Calculated properties

Calculations on AgCu4(PO4)3 (space group C2/c) with r²SCAN+U yield a field gradient Vzz (Ag) of -5.55 ×10²¹ V/m² and a field gradient's asymmetry (Ag) of 1.

With r2SCAN meta-GGA, we obtain for Sc2ZrNi4Ge2Si2 (space group Immm) a field gradient Vzz (Ge) of 8.19 ×10²¹ V/m², a field gradient's asymmetry (Ge) of 0.26, a quadrupole coupling size (Ge) of 38.8 MHz, a highest NQR line (Ge) of 6.43 MHz, a field gradient Vzz (Si) of -1.99 ×10²¹ V/m² and a field gradient's asymmetry (Si) of 0.60.

Calculations on Cs2GaTiBr6 (cesium gallium titanium bromide) (space group Immm) with r²SCAN+U+rVV10 yield a field gradient Vzz (Cs) of -0.64 ×10²¹ V/m², a field gradient's asymmetry (Cs) of 0.50, a quadrupole coupling size (Cs) of 0.053 MHz, a highest NQR line (Cs) of 0.011 MHz, a field gradient Vzz (Ga) of -0.33 ×10²¹ V/m² and a field gradient's asymmetry (Ga) of 0.05.

With r2SCAN meta-GGA, we obtain for the Sc-Pd-Zn compound ScPd2Zn10 (space group Fmmm) a field gradient Vzz (Sc) of -1.34 ×10²¹ V/m², a field gradient's asymmetry (Sc) of 0.85, a quadrupole coupling size (Sc) of 7.11 MHz, a highest NQR line (Sc) of 1.41 MHz, a field gradient Vzz (Pd) of -6.60 ×10²¹ V/m² and a field gradient's asymmetry (Pd) of 0.69.

With r2SCAN meta-GGA, we obtain for Ra6Ru3O12Cl2 (space group P-3m1) a field gradient Vzz (Cl) of -0.59 ×10²¹ V/m², a field gradient's asymmetry (Cl) of 0.00, a quadrupole coupling size (Cl) of 1.17 MHz and a highest NQR line (Cl) of 0.583 MHz.

Calculations on the Cs-Ba-Cd-Bi compound Cs2BaCdBi2 (space group Pmc21) with r²SCAN+rVV10 yield a field gradient Vzz (Ba) of 4.29 ×10²¹ V/m², a field gradient's asymmetry (Ba) of 0.31, a quadrupole coupling size (Ba) of 24.5 MHz, a highest NQR line (Ba) of 12.4 MHz, a field gradient Vzz (Cd) of -3.70 ×10²¹ V/m² and a field gradient's asymmetry (Cd) of 0.76.

With r2SCAN meta-GGA, we obtain for Na2FeS2 (space group Ibam) a field gradient Vzz (S) of -2.53 ×10²¹ V/m², a field gradient's asymmetry (S) of 0.41, a quadrupole coupling size (S) of 4.25 MHz and a highest NQR line (S) of 2.18 MHz.

Calculations on Li3(NH3)12AsSe4 (space group I-43m) with r²SCAN+rVV10 yield a field gradient Vzz (Li) of 0.114 ×10²¹ V/m², a field gradient's asymmetry (Li) of 0.00, a quadrupole coupling size (Li) of 0.110 MHz, a highest NQR line (Li) of 0.055 MHz, a field gradient Vzz (As) of 0.00 ×10²¹ V/m² and a field gradient Vzz (N) of -7.24 ×10²¹ V/m².

With r2SCAN meta-GGA, we obtain for the Ti-Mo-Ni compound Ti6MoNi5 (space group Immm) a field gradient Vzz (Mo) of -0.62 ×10²¹ V/m², a field gradient's asymmetry (Mo) of 0.20, a quadrupole coupling size (Mo) of 0.328 MHz and a highest NQR line (Mo) of 0.098 MHz.

With r2SCAN meta-GGA, we obtain for Y2HfNbN4 (yttrium hafnium niobium nitride) (space group P2/m) a field gradient Vzz (Hf) of -2.52 ×10²¹ V/m², a field gradient's asymmetry (Hf) of 0.48, a quadrupole coupling size (Hf) of 206 MHz, a highest NQR line (Hf) of 43.0 MHz, a field gradient Vzz (Nb) of -1.75 ×10²¹ V/m² and a field gradient's asymmetry (Nb) of 0.88.

Calculations on CuAg5Ga4 (space group C2/m) with r2SCAN meta-GGA yield a field gradient Vzz (Cu) of 1.33 ×10²¹ V/m², a field gradient's asymmetry (Cu) of 0.77, a quadrupole coupling size (Cu) of 7.08 MHz and a highest NQR line (Cu) of 3.88 MHz.

With r²SCAN+U, we obtain for Gd3MoO7 (space group Pnma) a field gradient Vzz (Mo) of 7.25 ×10²¹ V/m², a field gradient's asymmetry (Mo) of 0.59, a quadrupole coupling size (Mo) of 3.86 MHz and a highest NQR line (Mo) of 1.09 MHz.

Calculations on Zn2GeSiN4 (space group P21) with r2SCAN meta-GGA yield a field gradient Vzz (Ge) of -1.00 ×10²¹ V/m², a field gradient's asymmetry (Ge) of 0.99, a quadrupole coupling size (Ge) of 4.75 MHz, a highest NQR line (Ge) of 0.725 MHz, a field gradient Vzz (Si) of 0.45 ×10²¹ V/m² and a field gradient's asymmetry (Si) of 0.62.

Calculations on Zr3NbC2N2 (space group R-3m) with r2SCAN meta-GGA yield a field gradient Vzz (N) of -0.20 ×10²¹ V/m², a field gradient's asymmetry (N) of 0.00, a quadrupole coupling size (N) of 0.101 MHz and a highest NQR line (N) of 0.076 MHz.

With r2SCAN meta-GGA, we obtain for YRhAl (space group Pnma) a field gradient Vzz (Y) of 3.57 ×10²¹ V/m², a field gradient's asymmetry (Y) of 0.33, a field gradient Vzz (Rh) of 9.62 ×10²¹ V/m², a field gradient's asymmetry (Rh) of 0.30, a field gradient Vzz (Al) of -1.32 ×10²¹ V/m² and a field gradient's asymmetry (Al) of 0.24.

With r²SCAN+rVV10, we obtain for MgAl2Te2Se2 (space group C2) a field gradient Vzz (Se) of -16.0 ×10²¹ V/m² and a field gradient's asymmetry (Se) of 0.65.

With r2SCAN meta-GGA, we obtain for FeNiGe (iron nickel germanide) (space group P21/m) a field gradient Vzz (Ge) of -7.93 ×10²¹ V/m², a field gradient's asymmetry (Ge) of 0.30, a quadrupole coupling size (Ge) of 37.6 MHz and a highest NQR line (Ge) of 6.22 MHz.

Calculations on C8H11ClN4S (space group P-1) with r²SCAN+rVV10 yield a field gradient Vzz (S) of -21.5 ×10²¹ V/m², a field gradient's asymmetry (S) of 0.88, a quadrupole coupling size (S) of 36.2 MHz, a highest NQR line (S) of 20.3 MHz, a field gradient Vzz (Cl) of 32.9 ×10²¹ V/m² and a field gradient's asymmetry (Cl) of 0.17.

With r2SCAN meta-GGA, we obtain for monazite EuPO4 a field gradient Vzz (P) of -0.92 ×10²¹ V/m² and a field gradient's asymmetry (P) of 0.47.

Calculations on the Ba-Ag-In-Bi compound Ba2Ag3InBi4 (space group P-4m2) with r²SCAN+rVV10 yield a field gradient Vzz (Ba) of 1.34 ×10²¹ V/m², a field gradient's asymmetry (Ba) of 0.20, a quadrupole coupling size (Ba) of 7.65 MHz, a highest NQR line (Ba) of 3.85 MHz, a field gradient Vzz (In) of -8.85 ×10²¹ V/m² and a field gradient's asymmetry (In) of 0.00.

Calculations on Y2O2(CO3) (space group Ama2) with r2SCAN meta-GGA yield a field gradient Vzz (Y) of -3.20 ×10²¹ V/m², a field gradient's asymmetry (Y) of 0.37, a field gradient Vzz (C) of 2.93 ×10²¹ V/m² and a field gradient's asymmetry (C) of 0.17.

With r2SCAN meta-GGA, we obtain for K3Gd(PO4)2 (space group P21/m) a field gradient Vzz (Gd) of -14.2 ×10²¹ V/m², a field gradient's asymmetry (Gd) of 0.04, a quadrupole coupling size (Gd) of 437 MHz and a highest NQR line (Gd) of 218 MHz.

With r2SCAN meta-GGA, we obtain for the Cr-Mn-Fe compound Cr6MnFe (space group P4/mmm) a field gradient Vzz (Mn) of -0.47 ×10²¹ V/m², a field gradient's asymmetry (Mn) of 0.00, a quadrupole coupling size (Mn) of 3.73 MHz, a highest NQR line (Mn) of 1.12 MHz, a field gradient Vzz (Fe) of -0.05 ×10²¹ V/m² and a field gradient's asymmetry (Fe) of 0.00.

With r2SCAN meta-GGA, we obtain for RaTc2P2 (radium technetium phosphide) (space group I4/mmm) a field gradient Vzz (P) of -0.44 ×10²¹ V/m² and a field gradient's asymmetry (P) of 0.00.

With r2SCAN meta-GGA, we obtain for NaNpTiO6 (sodium neptunium titanium oxide) (space group P-31c) a field gradient Vzz (Ti) of 1.14 ×10²¹ V/m², a field gradient's asymmetry (Ti) of 0.00, a quadrupole coupling size (Ti) of 6.83 MHz, a highest NQR line (Ti) of 1.46 MHz, a field gradient Vzz (O) of 2.57 ×10²¹ V/m² and a field gradient's asymmetry (O) of 0.43.

With r2SCAN meta-GGA, we obtain for the Zr-Ni-Zn compound ZrNi5Zn7 (space group Imm2) a field gradient Vzz (Zr) of 3.07 ×10²¹ V/m², a field gradient's asymmetry (Zr) of 0.51, a quadrupole coupling size (Zr) of 13.1 MHz and a highest NQR line (Zr) of 3.75 MHz.

Calculations on C10H10Cl2HgN6O2 (space group P-1) with r²SCAN+rVV10 yield a field gradient Vzz (O) of -13.8 ×10²¹ V/m², a field gradient's asymmetry (O) of 0.46, a quadrupole coupling size (O) of 8.51 MHz, a highest NQR line (O) of 2.46 MHz, a field gradient Vzz (Cl) of 10.9 ×10²¹ V/m² and a field gradient's asymmetry (Cl) of 0.82.

With r²SCAN+U+rVV10, we obtain for Cs2CrBr6 (cesium chromium bromide) (space group Fm-3m) a field gradient Vzz (Cs) of -0.01 ×10²¹ V/m², a field gradient Vzz (Cr) of 0.00 ×10²¹ V/m², a field gradient Vzz (Br) of 14.7 ×10²¹ V/m², a field gradient's asymmetry (Br) of 0.01, a quadrupole coupling size (Br) of 109 MHz and a highest NQR line (Br) of 54.7 MHz.

Calculations on TiBO3 (space group C2/c) with r²SCAN+U yield a field gradient Vzz (Ti) of 7.38 ×10²¹ V/m², a field gradient's asymmetry (Ti) of 0.33, a quadrupole coupling size (Ti) of 44.1 MHz, a highest NQR line (Ti) of 9.34 MHz, a field gradient Vzz (B) of 2.80 ×10²¹ V/m² and a field gradient's asymmetry (B) of 0.01.

With r²SCAN+rVV10, we obtain for C12H9ClN2O2Ru (space group P-1) a field gradient Vzz (Ru) of 2.64 ×10²¹ V/m², a field gradient's asymmetry (Ru) of 0.40, a quadrupole coupling size (Ru) of 29.4 MHz, a highest NQR line (Ru) of 8.56 MHz, a field gradient Vzz (Cl) of 13.2 ×10²¹ V/m² and a field gradient's asymmetry (Cl) of 0.07.

Calculations on the Ba-Pd-Sn compound BaPdSn6 (space group P4/mmm) with r2SCAN meta-GGA yield a field gradient Vzz (Ba) of 6.03 ×10²¹ V/m², a field gradient's asymmetry (Ba) of 0.00, a quadrupole coupling size (Ba) of 34.4 MHz, a highest NQR line (Ba) of 17.2 MHz, a field gradient Vzz (Pd) of 0.65 ×10²¹ V/m² and a field gradient's asymmetry (Pd) of 0.00.

Calculations on Ca2NiIrO6 (calcium nickel iridium oxide) (space group C2/m) with r²SCAN+U yield a field gradient Vzz (Ca) of -2.82 ×10²¹ V/m², a field gradient's asymmetry (Ca) of 0.43, a quadrupole coupling size (Ca) of 2.79 MHz, a highest NQR line (Ca) of 0.586 MHz, a field gradient Vzz (Ni) of 0.53 ×10²¹ V/m² and a field gradient's asymmetry (Ni) of 0.56.